DFT results

## Nb3MoRu2(110) [P4/mmm], 9.0-Å-thick slab
rev-vdW-DF2 results
workfunction: 4.7 eV

## SrAuP(100) [Cmc21], 12.0-Å-thick slab
SevenNet-l3i5 (machine-learned potential) results
surface formation energy: 0.3 J/m²